DFT results

formula; case; functional; remark; d(vac–P) for the 4 P atoms closest to the vacancy [Å]
cubic BP; boron monovacancy (V_B), defect charge of -3; r²SCAN; "a lower structure may have been missed; this charge state may not be the stable one"; 1.91